compound & space group & system & theory & result \\
\hline
Cs5ZrTiF13 & P3m1 & - & r2SCAN & E$_{form}$ -3.50 eV per atom \\
MgO$_6$Os$_2$(10$\bar{1}$0) surface & P321 & - & r2SCAN & surface energy σ 1.50 J/m² \\
Bi$_2$HfNiO$_6$ & P2$_1$/c & - & r2SCAN+U+rVV10 & mass per unit volume 9.47 g cm⁻³; E$_{hull}$ (compound itself excluded from the hull) 63 meV per atom \\
B$_7$GaTi$_4$ & Cmcm & - & r2SCAN & volume per atom 9.5 A^3/atom \\
Fe$_4$O$_5$ & Cmcm & - & r2SCAN+U, by a search for non-collinear orders & M$_{tot}$ (noncollinear) 0.00 μB per formula unit \\
Mn$_3$O$_8$Si & C2/m & - & r2SCAN & mass per unit volume 5.03 g cm⁻³; E$_{hull}$ (compound itself excluded from the hull) 47 meV per atom; energy of cohesion 5.30 eV per atom \\
P$_2$S$_7$Sn & C2/c & - & r2SCAN+rVV10 & volume per atom 24.3 A^3/atom \\
Mg$_2$(CH$_2$O$_2$N)(BO$_3$) & Ama2 & (010)-oriented surface & r2SCAN & surface energy σ 0.53 J/m² \\